Compound	Symmetry	Theory	Remark	Energy per atom referenced to the C2/m-ordered phase with 100% unlike pairs [meV/atom]
CuF$_6$Rh	Cm, No. 8	OFR2	doubtful: it includes the strain energy of another functional's geometry	30.35